With HSE06 hybrid DFT, we obtain for a Be-on-Al substitution next to a Ti-on-Al substitution in wurtzite aluminum nitride [P63mc, hexagonal] (charge -1, spin 1/2, about Cs symmetry, nucleus: Al with 4 N at 1.88 to 1.90 Å, 2.94 Å from the atom with the most spin, mean of 2 alike) (remark: the isotropic part lacks core polarization) an isotropic hyperfine parameter a for ²⁷Al of 13.9 MHz and a ²⁷Al anisotropic hyperfine constant b (A∥ = a + 2b) of 0.61 MHz.